Relaxed structures from a DFT study of these cases:
- a Si dangling bond (backed by three Si, a centre of the Pb family) with Sb in place of the Si near the interface of Si4O5N2 on Si(001)
- a Si dangling bond (backed by three Si, a centre of the Pb family) near the interface of Si4O5N2 on Si(001)

They can include metastable forms and reference structures, such as a clean host or a free molecule. Learned potentials proposed many of the starting structures, and made any amorphous part.

A periodic cell (H5N22O54SbSi153), relaxed in r2SCAN:
235
Lattice="11.5491 0 0 0 11.5491 0 -0.5436 -0.5228 28.8671" pbc="T T T"
O 10.913 7.296 0.166
O 3.308 11.328 0.32
O 0.398 11.354 0.294
Si 10.304 11.419 0.497
Si 9.299 3.845 0.568
O 5.154 6.025 0.589
Si 4.95 11.255 0.623
Si 2.199 3.559 0.652
Si 4.575 7.536 0.65
Si 5.2 3.284 0.824
Si 9.468 7.449 1.006
Si 2.275 7.587 1.009
Si 1.849 11.353 1.114
Si 9.563 1.79 1.808
O 5.557 8.072 1.836
Si 5.474 5.236 2.034
Si 1.794 5.525 2.016
Si 9.554 9.582 1.958
Si 5.489 1.458 2.132
Si 1.84 1.827 2.228
Si 9.379 5.516 2.227
Si 5.537 9.664 2.283
Si 1.82 9.424 2.369
Si 7.587 1.72 3.26
Si 11.356 1.859 3.406
Si 7.391 5.604 3.415
Si 11.406 5.558 3.422
Si 7.619 9.653 3.386
Si 3.65 5.56 3.499
Si 11.342 9.456 3.507
Si 3.699 1.724 3.625
Si 3.689 9.568 3.731
Si 7.499 3.649 4.73
Si 7.5 7.61 4.699
Si 7.585 -0.066 4.815
Si 11.359 7.499 4.803
Si 11.366 11.447 4.777
Si 3.7 3.686 4.909
Si 11.382 3.702 4.854
Si 3.698 7.514 4.864
Si 3.643 11.447 5.046
Si 9.412 7.533 6.126
Si 1.67 -0.114 6.249
Si 9.481 -0.107 6.187
Si 1.748 3.682 6.231
Si 5.645 3.671 6.209
Si 9.418 3.699 6.156
Si 1.738 7.534 6.179
Si 5.639 7.557 6.174
Si 5.659 11.425 6.215
Si 5.648 5.629 7.54
Si 9.427 5.63 7.528
Si 1.712 9.474 7.529
Si 5.618 9.48 7.544
Si 9.45 9.476 7.502
Si 1.727 1.78 7.608
Si 5.628 1.766 7.587
Si 9.459 1.792 7.564
Si 1.748 5.629 7.57
Si 3.683 1.753 8.917
Si 7.54 1.759 8.935
Si 3.7 5.633 8.908
Si 7.538 5.637 8.926
Si 11.359 5.632 8.918
Si 3.651 9.494 8.865
Si 7.541 9.486 8.897
Si 11.362 9.483 8.899
Si 11.368 1.78 8.954
Si 7.526 3.695 10.249
Si 3.665 7.595 10.249
Si -0.17 -0.163 10.306
Si 3.664 -0.17 10.278
Si 7.529 -0.165 10.306
Si -0.169 3.698 10.288
Si 3.687 3.679 10.255
Si -0.168 7.585 10.268
Si 7.537 7.58 10.267
Si 1.776 3.656 11.635
Si 5.612 3.699 11.607
Si 9.432 3.66 11.595
Si 9.465 7.607 11.62
Si 5.593 7.655 11.599
Si 1.769 -0.172 11.682
Si 5.574 -0.164 11.651
Si 9.457 -0.157 11.671
Si 1.753 7.554 11.653
Si 9.484 5.618 12.838
Si 5.539 5.696 12.848
Si 5.588 1.771 12.98
Si 9.428 1.775 13.019
Si 1.759 5.583 12.967
Si 1.752 1.751 13.059
Si 1.811 9.459 13.074
Si 5.628 9.517 13.099
Si 9.453 9.493 13.068
Si 7.52 5.774 14.041
Si -0.214 5.434 14.251
Si 3.697 5.662 14.318
Si -0.214 1.716 14.403
Si 7.486 1.728 14.373
Si 3.715 1.82 14.401
Si -0.146 9.401 14.392
Si 3.727 9.434 14.514
Si 7.565 9.621 14.517
Si 7.335 3.858 15.287
Si -0.118 7.354 15.538
Si 7.533 7.544 15.593
Si 3.837 -0.107 15.747
Si -0.246 -0.231 15.759
Si -0.261 3.599 15.83
Si 3.615 3.789 15.755
Si 3.732 7.463 15.884
Si 7.636 -0.013 16.062
Si 9.073 3.851 16.752
Si 5.628 4.438 16.801
Si 9.49 7.075 16.78
Si 1.685 6.865 16.95
Sb 1.768 0.594 17.012
Si 5.783 6.793 16.951
Si 1.7 4.342 17.076
Si 5.604 -0.047 17.321
N 9.293 5.419 17.42
Si 9.686 -0.036 17.491
O 8.311 2.747 17.784
O 5.355 10.112 18.221
O 6.05 3.948 18.35
O 1.367 7.832 18.251
N 5.653 1.337 18.441
N 9.773 7.627 18.42
O 6.284 6.971 18.51
O 9.483 10.23 18.467
O 10.268 1.109 18.552
Si 6.908 2.594 18.613
O 1.947 3.704 18.58
Si 9.703 6 18.956
Si 9.387 8.929 19.425
Si 1.851 -0.041 19.458
O 11.134 5.44 19.474
O 3.411 8.664 19.583
Si 4.428 9.932 19.569
N 3.566 -0.112 19.656
Si 1.803 8.372 19.704
Si 4.543 1.32 19.807
Si 7.136 7.058 19.89
N 7.799 8.662 20.017
Si 10.859 1.317 20.073
N 1.037 1.489 20.053
O 7.408 2.315 20.119
Si 1.917 3.043 20.066
N 8.483 5.918 20.13
N 1.182 9.991 20.088
N 3.486 2.526 20.584
O 1.351 7.106 20.703
O 7.559 -0.304 20.812
Si 0.441 5.705 20.835
O 10.368 9.013 20.772
O 5.417 9.694 20.825
O 10.578 -0.018 20.933
O 10.126 2.503 20.906
H 6.142 6.832 20.939
O 1.328 4.304 21.006
Si 7.021 9.74 21.077
Si 7.051 1.182 21.247
Si -0.12 10.186 21.205
N 5.372 1.162 21.359
Si 9.008 5.646 21.739
N 10.741 5.87 22.04
H 2.909 0.526 22.107
Si 3.886 1.617 22.09
O 8.611 4.159 22.241
Si 9.243 2.677 22.279
O 7.993 1.65 22.473
O 8.094 6.697 22.565
O 7.327 9.274 22.611
O 0.525 10.376 22.691
Si 7.23 7.821 23.326
O 5.64 7.438 23.37
O 10.178 2.455 23.568
O 3.951 2.057 23.659
H 1.244 4.724 23.744
Si 10.957 6.167 23.727
O 10.8 7.753 24.075
Si 1.005 10.899 24.177
H 7.072 4.388 24.336
N 0.859 5.467 24.313
O 3.225 8.101 24.34
O 2.514 -0.06 24.376
O 9.645 5.54 24.469
O 0.057 0.567 24.643
Si 4.705 7.521 24.69
Si 3.582 1.046 24.924
Si 10.486 1.68 24.949
N 7.835 7.754 24.928
N 0.877 9.493 25.138
N 7.107 4.958 25.17
Si 8.382 6.091 25.325
Si 10.903 8.762 25.348
O 4.915 0.275 25.424
O 4.598 6.035 25.373
O 9.788 9.925 25.429
Si 2.196 8.51 25.549
O 9.205 0.933 25.602
N 5.377 8.626 25.824
O 10.996 2.801 25.982
Si 1.349 5.556 25.968
Si 7.058 8.838 26.041
N 7.272 10.559 26.023
O 3.029 1.955 26.142
Si 5.73 5.151 26.167
O 1.81 7.084 26.218
Si 8.899 11.025 26.241
O 2.478 4.476 26.396
Si 5.933 -0.075 26.656
O 10.877 7.922 26.724
O 2.959 9.388 26.66
N 5.097 3.678 26.793
Si 3.403 3.293 27.017
N 0.006 5.265 27.013
N 8.867 6.16 26.95
Si 4.454 9.108 27.176
O 6.493 1.305 27.3
Si -0.393 3.625 27.354
O 6.291 6.042 27.416
Si 10.457 6.517 27.429
O 7.453 8.388 27.558
O 9.226 11.018 27.833
Si 6.082 2.76 27.926
N 5.103 10.545 27.883
Si 7.623 6.801 27.953
O 0.728 2.834 28.196
O 4.376 7.893 28.221
O 9.897 3.605 28.332
O 7.437 3.453 28.471
H 1.213 7.308 28.521
N 3.194 2.991 28.731

A periodic cell (H5N22O54SbSi153, charge +2), relaxed in r2SCAN:
235
Lattice="11.5491 0 0 0 11.5491 0 -0.5436 -0.5228 28.8671" pbc="T T T"
O 10.91 7.292 0.17
O 0.391 11.349 0.325
O 3.305 11.329 0.354
Si 10.293 11.422 0.494
Si 2.196 3.552 0.642
Si 9.293 3.847 0.563
O 5.154 6.02 0.603
Si 4.952 11.262 0.617
Si 4.58 7.534 0.651
Si 5.197 3.278 0.811
Si 9.463 7.444 0.995
Si 2.276 7.58 1.005
Si 1.842 11.35 1.127
Si 9.554 1.792 1.819
O 5.56 8.076 1.84
Si 5.473 5.23 2.041
Si 1.791 5.522 2.03
Si 9.539 9.575 1.964
Si 5.493 1.463 2.146
Si 1.83 1.833 2.248
Si 9.375 5.517 2.233
Si 5.533 9.66 2.3
Si 1.811 9.404 2.384
Si 7.586 1.718 3.27
Si 11.346 1.858 3.412
Si 11.4 5.55 3.423
Si 7.391 5.596 3.421
Si 7.614 9.653 3.4
Si 3.646 5.545 3.503
Si 11.327 9.46 3.508
Si 3.697 1.718 3.627
Si 3.675 9.559 3.74
Si 7.495 3.647 4.743
Si 7.496 7.606 4.707
Si 7.583 -0.068 4.83
Si 11.358 7.495 4.809
Si 11.361 11.443 4.792
Si 3.694 3.679 4.923
Si 11.374 3.702 4.867
Si 3.697 7.499 4.875
Si 3.642 11.437 5.058
Si 9.407 7.532 6.128
Si 9.474 -0.107 6.199
Si 1.743 3.677 6.237
Si 5.641 3.666 6.216
Si 9.414 3.696 6.164
Si 1.734 7.532 6.182
Si 5.637 7.553 6.179
Si 5.656 11.424 6.225
Si 1.664 11.433 6.256
Si 5.637 5.624 7.544
Si 9.425 5.628 7.529
Si 1.716 9.469 7.537
Si 5.615 9.477 7.549
Si 9.448 9.473 7.505
Si 1.724 1.778 7.617
Si 5.62 1.766 7.597
Si 9.456 1.793 7.573
Si 1.743 5.624 7.573
Si 3.677 1.749 8.925
Si 7.535 1.756 8.937
Si 3.694 5.633 8.91
Si 7.534 5.638 8.922
Si 11.354 5.633 8.919
Si 3.652 9.491 8.872
Si 7.538 9.484 8.898
Si 11.357 9.482 8.898
Si 11.363 1.776 8.958
Si 7.52 3.696 10.244
Si -0.169 -0.166 10.303
Si 3.662 -0.172 10.283
Si 7.526 -0.166 10.303
Si -0.169 3.698 10.284
Si 3.678 3.679 10.255
Si -0.168 7.583 10.265
Si 3.661 7.589 10.251
Si 7.532 7.576 10.26
Si 1.769 3.657 11.638
Si 5.606 3.698 11.605
Si 9.429 3.658 11.588
Si 9.46 7.607 11.614
Si 5.593 7.651 11.599
Si 1.762 -0.176 11.685
Si 5.574 -0.168 11.654
Si 9.454 -0.161 11.664
Si 1.75 7.556 11.654
Si 9.481 5.618 12.827
Si 5.529 5.693 12.843
Si 5.583 1.772 12.977
Si 9.428 1.771 13.006
Si 1.755 5.587 12.962
Si 1.75 1.748 13.055
Si 1.809 9.457 13.075
Si 5.625 9.511 13.095
Si 9.449 9.492 13.06
Si 7.518 5.771 14.041
Si -0.219 5.432 14.251
Si 3.691 5.662 14.322
Si -0.221 1.713 14.402
Si 7.487 1.724 14.372
Si 3.708 1.817 14.405
Si -0.155 9.4 14.393
Si 3.725 9.431 14.514
Si 7.563 9.62 14.515
Si 7.328 3.854 15.279
Si -0.118 7.352 15.535
Si 7.53 7.543 15.586
Si 3.833 -0.112 15.75
Si -0.249 -0.233 15.754
Si -0.258 3.598 15.821
Si 3.614 3.786 15.752
Si 3.732 7.465 15.885
Si 7.634 -0.015 16.056
Si 9.069 3.848 16.756
Si 5.628 4.439 16.804
Si 9.488 7.071 16.784
Sb 1.762 0.58 17.014
Si 5.784 6.795 16.956
Si 1.681 6.868 16.957
Si 1.702 4.342 17.084
Si 5.601 -0.047 17.33
N 9.293 5.414 17.415
Si 9.689 -0.037 17.501
O 8.307 2.742 17.773
O 1.36 7.839 18.247
O 5.354 10.109 18.215
O 6.054 3.947 18.343
N 5.651 1.338 18.437
N 9.767 7.624 18.415
O 10.27 1.112 18.549
O 6.292 6.969 18.506
O 9.479 10.224 18.458
Si 6.908 2.59 18.617
O 1.949 3.691 18.573
Si 9.7 5.997 18.96
Si 9.383 8.927 19.427
Si 1.853 -0.04 19.476
O 11.135 5.441 19.466
N 3.568 -0.112 19.648
O 3.41 8.663 19.57
Si 4.428 9.929 19.569
Si 1.803 8.373 19.706
Si 4.544 1.32 19.812
Si 7.134 7.055 19.897
N 1.038 1.487 20.05
N 7.797 8.66 20.016
Si 10.858 1.317 20.078
O 7.412 2.31 20.116
Si 1.918 3.042 20.07
N 8.48 5.915 20.13
N 1.182 9.992 20.088
N 3.487 2.525 20.584
O 1.349 7.106 20.696
O 7.559 -0.306 20.807
Si 0.44 5.705 20.832
O 10.37 9.009 20.765
O 5.416 9.692 20.822
O 10.574 -0.022 20.927
O 10.127 2.504 20.905
H 6.132 6.829 20.937
O 1.327 4.305 20.997
Si 7.021 9.74 21.079
Si 7.054 1.179 21.249
Si -0.124 10.184 21.206
N 5.374 1.161 21.358
Si 9.006 5.643 21.742
N 10.74 5.869 22.038
H 2.911 0.526 22.106
Si 3.889 1.617 22.094
O 8.609 4.157 22.241
Si 9.243 2.677 22.28
O 7.996 1.646 22.473
O 8.092 6.697 22.564
O 7.327 9.274 22.613
O 0.52 10.372 22.691
Si 7.228 7.821 23.326
O 5.638 7.441 23.372
O 10.18 2.456 23.568
O 3.953 2.054 23.664
H 1.258 4.736 23.742
Si 10.956 6.165 23.726
O 10.795 7.75 24.078
Si 1.002 10.895 24.178
H 7.069 4.385 24.337
N 0.859 5.468 24.317
O 3.221 8.102 24.347
O 2.513 -0.067 24.375
O 9.646 5.535 24.47
O 0.055 0.563 24.646
Si 4.701 7.521 24.688
Si 3.577 1.039 24.922
Si 10.484 1.677 24.945
N 7.832 7.75 24.931
N 0.873 9.491 25.143
N 7.106 4.952 25.173
Si 8.38 6.086 25.321
Si 10.901 8.759 25.349
O 4.91 0.272 25.433
O 4.594 6.035 25.375
O 9.784 9.921 25.436
O 9.201 0.933 25.603
Si 2.191 8.509 25.554
N 5.375 8.625 25.829
O 10.991 2.795 25.986
Si 1.347 5.557 25.968
Si 7.057 8.834 26.041
N 7.271 10.556 26.032
O 3.023 1.948 26.145
Si 5.727 5.152 26.162
O 1.809 7.083 26.232
Si 8.897 11.025 26.235
O 2.473 4.476 26.407
Si 5.934 -0.077 26.654
O 10.872 7.922 26.73
O 2.952 9.386 26.672
N 5.092 3.676 26.793
Si 3.399 3.289 27.004
N 0.004 5.263 27.019
N 8.863 6.153 26.952
Si 4.45 9.106 27.173
O 6.495 1.3 27.308
Si -0.399 3.625 27.348
O 6.282 6.034 27.424
Si 10.452 6.516 27.426
O 7.447 8.385 27.564
O 9.228 11.025 27.835
Si 6.081 2.757 27.912
Si 7.616 6.796 27.944
N 5.098 10.545 27.89
O 0.715 2.83 28.203
O 4.377 7.9 28.234
O 9.895 3.604 28.34
O 7.426 3.454 28.483
H 1.203 7.306 28.523
N 3.189 2.983 28.733

A periodic cell (H5N22O54SbSi153), relaxed in HSE06:
235
Lattice="11.5491 0 0 0 11.5491 0 -0.5436 -0.5228 28.8671" pbc="T T T"
O 10.915 7.282 0.163
O 3.302 11.322 0.34
O 0.393 11.354 0.322
Si 10.301 11.418 0.52
Si 9.301 3.832 0.573
O 5.153 6.031 0.611
Si 4.942 11.25 0.631
Si 2.199 3.565 0.663
Si 4.575 7.539 0.675
Si 5.184 3.291 0.83
Si 9.475 7.445 1.001
Si 2.276 7.583 1.037
Si 1.846 11.353 1.132
Si 9.568 1.788 1.828
O 5.556 8.075 1.858
Si 5.469 5.238 2.049
Si 1.8 5.522 2.041
Si 9.559 9.575 1.97
Si 5.484 1.46 2.135
Si 1.845 1.83 2.239
Si 9.383 5.512 2.227
Si 5.535 9.666 2.297
Si 1.819 9.424 2.387
Si 7.585 1.719 3.265
Si 11.361 1.859 3.419
Si 7.395 5.6 3.421
Si 11.405 5.555 3.432
Si 7.621 9.651 3.393
Si 3.652 5.561 3.518
Si 11.341 9.454 3.522
Si 3.702 1.724 3.636
Si 3.689 9.569 3.745
Si 7.5 3.645 4.736
Si 7.503 7.608 4.704
Si 7.587 -0.067 4.82
Si 11.36 7.495 4.813
Si 11.368 11.448 4.786
Si 3.705 3.684 4.92
Si 11.383 3.702 4.864
Si 3.7 7.516 4.876
Si 3.644 11.449 5.057
Si 9.413 7.531 6.132
Si 9.482 -0.107 6.192
Si 1.751 3.682 6.239
Si 5.649 3.67 6.217
Si 9.418 3.697 6.162
Si 1.739 7.533 6.187
Si 5.644 7.556 6.18
Si 5.663 11.425 6.221
Si 1.67 11.435 6.256
Si 5.65 5.628 7.545
Si 9.428 5.629 7.532
Si 1.714 9.473 7.533
Si 5.622 9.48 7.548
Si 9.451 9.476 7.504
Si 1.728 1.78 7.613
Si 5.631 1.764 7.592
Si 9.46 1.791 7.569
Si 1.751 5.629 7.576
Si 3.685 1.752 8.918
Si 7.543 1.758 8.938
Si 3.703 5.633 8.911
Si 7.54 5.638 8.929
Si 11.361 5.632 8.921
Si 3.654 9.494 8.866
Si 7.545 9.487 8.899
Si 11.363 9.484 8.9
Si 11.369 1.779 8.957
Si 7.529 3.695 10.248
Si 3.667 7.596 10.249
Si -0.168 -0.163 10.307
Si 3.667 -0.171 10.279
Si 7.532 -0.166 10.308
Si -0.166 3.698 10.288
Si 3.69 3.678 10.254
Si -0.166 7.586 10.268
Si 7.54 7.581 10.268
Si 5.577 -0.165 11.65
Si 1.778 3.657 11.633
Si 5.614 3.697 11.603
Si 9.435 3.66 11.592
Si 9.468 7.61 11.619
Si 5.594 7.657 11.597
Si 1.771 -0.172 11.681
Si 9.46 -0.156 11.671
Si 1.755 7.555 11.651
Si 9.489 5.619 12.831
Si 5.541 5.694 12.838
Si 5.591 1.771 12.976
Si 9.431 1.777 13.015
Si 1.762 5.584 12.962
Si 1.754 1.752 13.056
Si 1.812 9.46 13.072
Si 5.631 9.517 13.098
Si 9.455 9.495 13.068
Si 7.521 5.775 14.026
Si -0.21 5.436 14.245
Si 3.702 5.659 14.308
Si -0.212 1.721 14.397
Si 7.488 1.729 14.367
Si 3.717 1.821 14.394
Si -0.144 9.403 14.391
Si 3.728 9.431 14.509
Si 7.566 9.624 14.514
Si 7.339 3.863 15.275
Si -0.115 7.354 15.534
Si 7.537 7.539 15.578
Si 3.831 -0.105 15.739
Si 3.618 3.788 15.744
Si -0.243 -0.223 15.753
Si -0.26 3.604 15.822
Si 3.741 7.456 15.87
Si 7.634 -0.008 16.056
Si 9.073 3.856 16.744
Si 5.63 4.441 16.785
Si 9.489 7.069 16.77
Si 5.792 6.791 16.941
Si 1.696 6.858 16.934
Sb 1.767 0.619 16.993
Si 1.705 4.342 17.062
Si 5.595 -0.037 17.313
N 9.298 5.419 17.419
Si 9.686 -0.03 17.482
O 8.302 2.746 17.761
O 1.395 7.824 18.238
O 5.348 10.127 18.212
O 6.047 3.945 18.329
N 5.644 1.346 18.427
N 9.759 7.632 18.404
O 9.481 10.232 18.446
O 6.299 6.976 18.496
O 10.265 1.108 18.55
Si 6.903 2.594 18.596
O 1.948 3.711 18.567
Si 9.699 6.011 18.952
Si 1.851 -0.029 19.438
Si 9.387 8.938 19.41
O 11.129 5.46 19.475
N 3.563 -0.099 19.641
O 3.418 8.676 19.579
Si 4.428 9.947 19.561
Si 1.814 8.377 19.689
Si 4.539 1.332 19.794
Si 7.143 7.072 19.88
N 1.037 1.497 20.033
N 7.803 8.676 20.011
Si 10.862 1.315 20.067
O 7.407 2.309 20.097
Si 1.914 3.053 20.052
N 8.486 5.936 20.131
N 1.191 9.997 20.063
N 3.48 2.531 20.575
O 1.354 7.118 20.691
O 10.38 9.019 20.744
O 7.556 -0.298 20.829
Si 0.442 5.721 20.828
O 5.418 9.709 20.812
O 10.596 -0.022 20.923
O 10.129 2.485 20.916
H 6.141 6.851 20.926
O 1.326 4.317 20.988
Si 7.019 9.746 21.075
Si 7.044 1.192 21.235
Si -0.105 10.184 21.186
N 5.367 1.176 21.34
Si 9.012 5.657 21.737
N 10.745 5.89 22.038
H 2.91 0.524 22.094
Si 3.882 1.618 22.076
O 8.632 4.165 22.226
Si 9.239 2.676 22.28
O 7.973 1.672 22.463
O 8.083 6.694 22.564
O 7.312 9.265 22.605
O 0.54 10.362 22.674
Si 7.217 7.817 23.323
O 5.63 7.436 23.374
O 3.955 2.047 23.648
O 10.151 2.442 23.583
H 1.256 4.751 23.728
Si 10.952 6.174 23.727
O 10.793 7.754 24.09
Si 1.004 10.89 24.163
H 7.074 4.383 24.347
N 0.848 5.465 24.314
O 3.225 8.088 24.349
O 2.504 -0.05 24.367
O 9.635 5.547 24.457
O 0.04 0.546 24.618
Si 4.706 7.514 24.7
Si 3.582 1.044 24.916
N 7.819 7.754 24.926
Si 10.481 1.662 24.953
N 0.88 9.486 25.132
N 7.109 4.957 25.176
Si 8.377 6.097 25.319
O 4.904 0.262 25.424
O 4.609 6.031 25.382
Si 10.908 8.758 25.362
O 9.785 9.909 25.468
O 9.21 0.915 25.623
Si 2.194 8.496 25.552
N 5.37 8.621 25.836
O 11.01 2.769 25.99
Si 1.342 5.545 25.966
Si 7.05 8.835 26.045
N 7.266 10.556 26.04
O 3.042 1.961 26.133
Si 5.738 5.149 26.176
O 1.805 7.071 26.219
Si 8.895 11.014 26.268
O 2.472 4.47 26.391
Si 5.918 -0.082 26.66
O 10.897 7.911 26.732
O 2.953 9.367 26.668
N 5.098 3.682 26.804
N 8.872 6.169 26.94
Si 3.404 3.295 27.016
N -0.003 5.249 27.006
Si 4.447 9.099 27.188
O 6.463 1.3 27.305
Si -0.401 3.611 27.354
O 6.302 6.032 27.427
Si 10.461 6.509 27.427
O 7.45 8.382 27.558
Si 6.069 2.753 27.937
Si 7.632 6.8 27.948
N 5.089 10.539 27.89
O 9.216 11.014 27.86
O 0.711 2.843 28.225
O 4.372 7.898 28.247
O 9.874 3.587 28.312
O 7.423 3.423 28.502
H 1.217 7.286 28.545
N 3.185 2.997 28.73
